We ran BEEF-vdW on IrIn₂ [Fm3̄m] (cell parameters taken from IrPb₂) and found that its electronic density of states near the Fermi level (within about 0.2 eV) is 0.578 states/eV per atom, its average v_F is 7.079 10⁵ m/s, its Hill-averaged shear modulus G_H is 23.39 GPa, its Hill Young's modulus E_H is 58.62 GPa, its elastic constant C11 is 70.15 GPa and its elastic constant C12 is 24.22 GPa.